Relaxed structures from a DFT study of N on O's site near the interface of SiO2 on Si3N4

They can include metastable forms and reference structures, such as a clean host or a free molecule. Learned potentials proposed many of the starting structures, and made any amorphous part.

A periodic cell (H22N163O149Si194, net moment 1 μB), relaxed in HSE06:
528
Lattice="11.3 11.3 0 -11.3 11.3 0 0.0291 0.0511 25.4063" pbc="T T T"
O -4.999 10.149 0.142
Si -4.435 8.629 0.245
O 6.306 10.157 0.153
Si 6.873 8.64 0.26
Si -8.083 9.729 0.309
Si 3.214 9.738 0.317
O -0.805 10.591 0.326
O 10.506 10.597 0.325
O -2.289 5.902 0.362
N 1.79 6.482 0.355
N -0.584 7.875 0.438
O -2.295 17.211 0.351
N 1.791 17.776 0.352
N -0.581 19.175 0.438
Si -1.669 2.257 0.695
Si -1.669 13.561 0.698
O 5 5.932 0.8
N -7.106 8.37 0.815
N 4.191 8.378 0.824
O 5.001 17.223 0.791
O -0.217 2.951 0.938
N 1.675 9.275 0.885
N 1.678 20.569 0.879
O -0.22 14.257 0.953
Si 1.157 2.035 1.057
N -7.523 11.147 1.089
N 3.777 11.153 1.097
Si 1.151 13.334 1.065
Si -5.171 16.105 1.086
Si 6.132 16.1 1.083
N -2.998 3.102 1.3
Si 3.481 3.844 1.335
Si -5.792 10.915 1.286
Si 5.507 10.92 1.295
N -3.002 14.403 1.297
Si 3.48 15.14 1.332
Si -1.291 6.621 1.412
Si -1.295 17.92 1.407
N -5.033 12.343 1.624
N 6.269 12.345 1.631
O 2.556 2.556 1.685
O 2.555 13.852 1.681
N -6.21 14.822 1.73
N 5.09 14.82 1.729
N -4.674 7.969 1.831
N 6.627 7.976 1.841
N -2.037 12.179 1.829
N 9.264 12.178 1.828
Si -0.68 11.135 1.883
Si 10.624 11.137 1.884
N -0.096 5.516 2.01
Si 1.523 6.143 1.977
N -0.1 16.815 2.006
Si 1.521 17.439 1.973
Si -3.526 12.904 2.079
Si 7.777 12.905 2.083
N 0.681 0.892 2.212
N 0.677 12.189 2.216
N 2.716 4.975 2.345
N 2.713 16.271 2.342
N -4.186 5.288 2.429
Si -6.267 8.421 2.377
Si 5.032 8.427 2.384
N -4.187 16.59 2.432
Si 1.302 9.201 2.58
Si 1.304 20.498 2.575
Si -5.782 13.462 2.725
Si 5.52 13.465 2.73
Si -3.263 3.901 2.809
N -6.097 10.061 2.802
N 5.202 10.066 2.811
Si -3.266 15.2 2.808
N -2.151 7.113 2.898
H -1.03 9.063 2.945
N -0.32 9.78 2.855
Si -7.545 11.025 2.884
Si 3.753 11.029 2.891
N -2.152 18.412 2.897
H -1.028 20.364 2.942
N -0.316 21.08 2.852
Si -3.906 6.928 2.953
Si -3.906 18.229 2.958
N 1.472 7.552 3.086
N 1.472 18.849 3.081
N -4.226 13.852 3.416
N 7.077 13.855 3.419
Si -0.32 4.623 3.462
H 3.621 6.895 3.474
N -8.918 10.188 3.511
N 2.381 10.19 3.516
Si -0.323 15.921 3.458
H 3.62 18.194 3.468
N -6.994 12.57 3.633
N 4.305 12.574 3.637
N 0.874 3.428 3.742
N -1.808 3.851 3.744
N -6.898 7.49 3.687
N 4.402 7.493 3.694
N 0.873 14.726 3.741
N -1.811 15.15 3.742
Si 0.709 1.696 3.826
Si 0.706 12.995 3.829
Si 2.378 4.242 3.851
Si 2.376 15.541 3.85
H -1.567 1.883 4.104
H -1.571 13.178 4.103
N -0.834 1.28 4.444
N -0.837 12.581 4.447
Si -1.648 6.719 4.533
Si -1.648 18.018 4.532
N -0.142 6 4.647
N -4.479 7.38 4.578
N 6.822 7.381 4.583
N -0.142 17.298 4.644
N 2.411 5.667 4.736
Si 1.341 6.92 4.729
N 2.41 16.967 4.732
Si 1.34 18.22 4.725
N -9.341 12.442 4.9
N 1.957 12.442 4.904
N 3.428 3.525 4.994
N 3.425 14.825 4.996
N -2.867 5.556 5.109
Si -9.41 10.717 5.098
Si 1.89 10.717 5.102
Si -7.778 13.162 5.104
Si 3.52 13.163 5.107
N -2.866 16.856 5.11
Si -6.061 7.204 5.157
Si 5.24 7.206 5.162
H -3.884 13.761 5.202
H 7.419 13.761 5.203
Si -2.272 4.024 5.46
Si -2.273 15.323 5.458
N 0.323 10.409 5.672
N 0.324 21.711 5.671
N -2.041 7.778 5.844
Si -1.02 11.605 5.777
Si 10.281 11.607 5.776
N -2.038 19.078 5.844
Si -3.52 6.849 5.918
Si -3.517 18.149 5.922
Si 3.307 4.987 5.961
N 4.867 5.663 6.019
N -3.239 14.011 5.96
N 8.064 14.011 5.962
Si 3.305 16.288 5.96
N 4.866 16.962 6.016
N 1.857 7.694 6.217
N -8.233 10.139 6.238
N 3.068 10.139 6.24
N 1.855 18.995 6.213
N -2.383 10.678 6.271
N 8.919 10.68 6.271
H -0.463 5.013 6.374
H -5.752 10.666 6.423
H 5.55 10.667 6.421
H -0.46 16.307 6.371
N -6.241 8.271 6.551
N 5.061 8.272 6.556
N -1.134 4.311 6.66
N -7.126 12.83 6.682
N 4.175 12.83 6.683
N -1.133 15.606 6.657
Si -7.949 8.52 6.795
Si 3.353 8.52 6.8
Si -2.011 9.082 6.891
Si -2.009 20.383 6.89
Si -7.024 11.128 6.969
Si 4.278 11.128 6.969
N -0.572 0.848 7.314
N -0.573 12.146 7.315
N 2.285 5.165 7.374
N -4.302 6.552 7.392
Si 0.349 10.634 7.378
N 2.281 16.466 7.371
Si -5.508 16.569 7.431
Si 5.79 16.568 7.427
N -4.3 17.852 7.395
Si 0.351 21.936 7.377
Si -3.833 13.786 7.55
Si 7.468 13.787 7.551
N -5.238 14.84 7.649
N 6.062 14.84 7.648
Si 1.834 6.787 7.744
N -3.612 9.159 7.732
N 7.691 9.159 7.733
Si -3.325 10.892 7.742
Si 7.977 10.893 7.744
Si 1.83 18.089 7.741
Si -4.978 8.132 7.845
Si 6.325 8.132 7.849
N -0.546 9.279 7.948
N -4.508 12.167 7.913
N 6.793 12.167 7.914
N -0.545 20.581 7.947
N -9.672 11.505 8.138
N 1.628 11.504 8.137
Si -6.624 13.843 8.085
Si 4.676 13.843 8.084
Si -1.047 3.793 8.247
Si -1.048 15.091 8.245
N 0.586 3.155 8.27
N 3.169 7.686 8.328
N 0.586 14.453 8.268
N 3.165 18.988 8.323
Si 0.53 1.491 8.408
Si 0.53 12.79 8.406
N -2.372 2.712 8.506
N -2.373 14.01 8.504
Si 1.959 4.06 8.63
Si 1.957 15.36 8.627
N -7.09 10.841 8.695
N 4.212 10.841 8.695
N 4.907 5.539 8.849
N 4.904 16.839 8.844
N 0.586 6.945 8.939
N -8.034 14.383 8.88
N 3.266 14.384 8.877
N 0.584 18.247 8.938
N -2.427 11.157 9.181
N 8.874 11.159 9.183
Si -5.641 11.667 9.23
Si 5.661 11.667 9.231
Si 0.239 8.599 9.295
Si 0.238 19.901 9.295
Si 4.303 7.012 9.44
Si -8.71 10.967 9.428
Si 2.591 10.966 9.426
Si 4.299 18.312 9.435
N -5.683 8.143 9.457
N 5.621 8.143 9.462
N -1.077 4.856 9.592
Si -1.893 12.752 9.576
Si 9.408 12.754 9.578
N -1.079 16.155 9.588
H -6.02 16.28 9.607
H 5.275 16.281 9.603
N -6.207 13.154 9.704
N 5.092 13.155 9.703
N 1.691 9.544 9.857
N 1.689 20.846 9.859
N -0.212 1.261 9.966
N -0.213 12.559 9.963
H -1.92 4.823 10.144
H -1.924 16.127 10.136
N 1.713 4.829 10.163
Si 0.251 5.737 10.202
N 1.709 16.128 10.159
Si 0.247 17.038 10.199
N -4.835 10.644 10.29
N 6.466 10.646 10.293
Si -7.736 13.592 10.412
Si 3.562 13.593 10.41
Si -3.251 11.175 10.67
Si 8.051 11.177 10.673
N -8.894 12.291 10.663
N 2.406 12.29 10.66
Si -5.43 9.134 10.835
Si 5.873 9.135 10.84
N -0.392 8.676 10.887
N -0.395 19.977 10.887
N 3.871 6.487 11.033
H -2.496 7.034 11.036
N -2.859 12.87 10.973
N 8.441 12.873 10.974
N 3.865 17.788 11.026
H -2.5 18.335 11.035
Si 2.932 5.018 11.348
Si 2.928 16.318 11.344
Si 0.651 0.854 11.365
Si 0.652 12.151 11.362
Si 1.178 9.205 11.456
Si 1.174 20.507 11.457
N -7.628 14.771 11.708
N 3.669 14.773 11.705
N -0.127 6.249 11.838
Si -1.323 7.533 11.764
N -0.13 17.549 11.835
Si -1.326 18.834 11.764
O -4.248 8.739 11.912
O 7.057 8.742 11.916
N -6.824 9.164 11.904
N 4.48 9.164 11.911
N -2.593 10.751 12.223
N 8.71 10.756 12.226
Si -7.533 7.63 12.309
Si 3.77 7.631 12.315
N -10.35 10.671 12.267
N 0.955 10.67 12.265
N 2.044 8.01 12.391
N 2.041 19.311 12.392
Si -2.216 12.462 12.483
Si 9.085 12.468 12.484
N -0.51 1.589 12.589
N -0.511 12.882 12.583
O 2.239 5.415 12.776
O 2.235 16.716 12.771
Si 1.159 6.614 12.929
O -5.694 16.033 12.944
O 5.609 16.033 12.93
Si 1.156 17.914 12.926
Si -3.858 9.93 12.991
Si 7.446 9.934 12.996
N -5.208 11.054 13.024
N 6.096 11.057 13.027
Si 4.529 14.832 13.247
N -1.687 8.162 13.314
Si -6.683 10.233 13.303
Si 4.622 10.235 13.31
Si -6.771 14.827 13.253
N -1.69 19.46 13.315
H -1.119 8.978 13.514
O -8.03 11.113 13.506
O 3.275 11.116 13.507
H -1.12 20.274 13.516
O -5.888 13.533 13.587
O 5.409 13.536 13.585
N -6.639 7.046 13.743
O -3.258 12.93 13.663
O 8.042 12.939 13.662
N 4.659 7.051 13.755
Si -9.591 10.741 13.786
Si 1.714 10.741 13.784
Si -5.286 5.957 13.908
O -3.839 6.747 13.885
Si -4.788 12.436 13.948
Si 6.513 12.442 13.947
Si -5.291 17.259 13.921
O -3.844 18.047 13.901
Si 0.119 1.879 14.128
Si 0.123 13.173 14.119
O 1.178 3.088 14.2
O 1.191 14.372 14.184
O 0.845 6.885 14.508
Si -2.885 7.937 14.513
O 0.839 18.183 14.505
Si -2.885 19.239 14.519
O 3.597 3.724 14.61
N -3.729 9.435 14.64
N 7.576 9.44 14.645
O -10.359 11.87 14.61
O 0.939 11.863 14.609
O 3.598 15.037 14.604
O 1.528 9.424 14.666
O 1.517 20.725 14.67
N -6.448 9.538 14.885
N 4.858 9.545 14.895
O -1.046 2.144 15.191
Si -6.779 7.911 15.233
Si 4.523 7.919 15.244
O -1.043 13.444 15.18
O -5.095 5.159 15.317
O -5.108 16.463 15.334
Si 2.242 3.291 15.419
Si 2.247 14.582 15.408
Si 1.534 19.32 15.449
Si 1.538 8.024 15.452
O -4.905 11.821 15.46
O 6.401 11.83 15.46
Si -5.014 10.182 15.619
Si 6.294 10.193 15.625
O 3.055 7.63 15.829
O 3.053 18.924 15.817
O -2.181 7.76 15.953
O -2.177 19.065 15.958
O 2.453 13.169 16.23
O -5.666 7.393 16.319
O 5.633 7.4 16.336
O -8.887 13.18 16.251
O 1.509 15.636 16.449
O 1.539 4.375 16.451
Si -4.961 5.968 16.705
Si -4.961 17.276 16.719
Si -1.053 1.985 16.791
O -0.791 5.798 16.833
Si -1.049 13.262 16.777
O -0.794 17.097 16.832
O 0.825 8.251 16.873
O 0.828 19.539 16.875
O -2.507 12.732 17.146
Si -1.994 6.795 17.233
O -5.154 9.945 17.228
O 6.169 9.97 17.237
O 8.757 12.855 17.164
Si -1.993 18.097 17.236
O 0.086 0.957 17.269
O -3.47 6.105 17.328
O 0.124 12.282 17.259
O -3.47 17.413 17.334
Si 0.22 4.669 17.394
Si -9.61 12.191 17.37
Si 1.725 12.201 17.363
Si 0.189 15.943 17.387
O -0.704 3.365 17.513
O -9.329 10.571 17.475
O 1.983 10.579 17.479
O -0.772 14.66 17.497
O 5.487 16.425 17.744
O -5.806 16.428 17.768
Si 1.217 9.266 18.089
Si 1.226 20.549 18.093
O -6.608 14.045 18.331
O 4.709 14.094 18.392
O -4.014 14.481 18.437
Si -3.311 13.029 18.503
Si -5.466 10.736 18.613
Si 5.855 10.772 18.617
Si 7.989 13.092 18.553
O 7.296 14.555 18.603
O -1.633 7.519 18.651
O -0.211 9.71 18.719
O -4.451 11.953 18.707
O 6.856 12.002 18.71
O -9.031 12.853 18.734
O 2.292 12.877 18.722
Si -5.473 15.146 18.686
Si 5.822 15.215 18.744
O -1.633 18.817 18.656
O -0.195 20.995 18.735
O -6.916 11.435 18.771
O 4.401 11.464 18.765
O 0.6 5.087 18.892
O 0.578 16.346 18.886
Si -7.465 12.92 19.121
Si 3.85 12.943 19.139
O 2.085 8.421 19.191
O 2.106 19.699 19.184
Si -1.317 8.853 19.539
Si -1.312 20.146 19.548
O -2.261 12.8 19.701
O 9.07 12.801 19.709
O -2.737 9.573 19.777
O 8.575 9.581 19.783
O -5.264 9.804 19.928
O 6.054 9.839 19.933
O 3.814 6.592 20.214
O 5.755 15.935 20.18
N -5.439 15.952 20.178
O 3.838 17.863 20.212
Si 0.748 4.981 20.493
Si 2.486 7.497 20.479
Si 0.734 16.256 20.486
Si 2.503 18.765 20.469
O 1.873 3.844 20.724
O -7.356 13.419 20.653
O 3.927 13.404 20.683
O 1.844 15.106 20.726
O 1.297 6.46 20.913
Si -3.931 9.833 20.855
Si 7.384 9.854 20.862
O 1.307 17.732 20.89
O -0.685 8.759 21.044
Si 4.843 5.669 21.081
Si 4.842 16.914 21.083
O -0.686 20.047 21.054
Si -2.343 12.29 21.233
Si 8.984 12.295 21.242
O -0.631 4.546 21.282
O -0.647 15.839 21.28
Si 3.163 3.254 21.495
O -3.645 11.321 21.484
O 7.675 11.341 21.491
Si 3.135 14.54 21.513
O -1.075 11.363 21.605
O 10.246 11.361 21.613
O 2.853 8.479 21.723
O 2.863 19.745 21.719
O 4.063 4.528 21.943
O -2.318 2.411 22.032
O -5.511 6.537 21.984
O 5.726 6.642 21.999
O -4.029 8.708 22.014
O 7.287 8.739 22.032
O -2.342 13.704 22.026
O 3.998 15.838 21.958
Si -0.471 9.965 22.138
Si -0.459 21.256 22.141
O -10.182 10.261 22.375
O 1.102 10.28 22.387
Si -1.243 3.558 22.455
Si -1.268 14.852 22.45
O -8.62 13.778 22.803
O 2.654 13.764 22.819
Si -4.491 7.402 22.879
Si 6.8 7.436 22.887
O 0.003 2.697 22.995
Si -9.116 9.199 22.966
Si 2.174 9.223 22.975
O -0.024 13.993 23
O -3.214 6.484 23.28
O -3.24 17.784 23.268
O -1.181 9.462 23.497
O -1.169 20.763 23.502
Si 1.427 2.956 23.673
O -1.965 4.335 23.684
O 1.47 4.634 23.739
Si 1.398 14.247 23.681
O -1.987 15.636 23.675
O 1.268 8.158 23.803
O 1.45 15.924 23.752
O 1.27 19.444 23.797
O 3.677 6.558 24.023
O 3.672 17.848 24.016
O -8.083 9.819 24.063
O 3.21 9.837 24.072
Si -2.965 5.362 24.436
N -5.19 7.788 24.395
N 6.116 7.803 24.414
Si -2.981 16.669 24.427
Si 2.542 5.518 24.593
Si 2.536 16.807 24.588
H -1.76 13.134 24.731
H 9.532 13.131 24.728
O 1.52 1.909 24.906
O 1.492 13.197 24.912
O -4.373 4.763 25.022
O -4.383 16.067 25.023
Si -6.595 7.167 25.139
Si 4.709 7.178 25.148
Si -1.346 9.272 25.088
Si -1.338 20.577 25.093
O 3.351 4.249 25.195
O 3.35 15.542 25.191
Si 1.071 8 25.393
O -2.863 8.888 25.358
O 8.444 8.901 25.37
Si 1.073 19.293 25.389
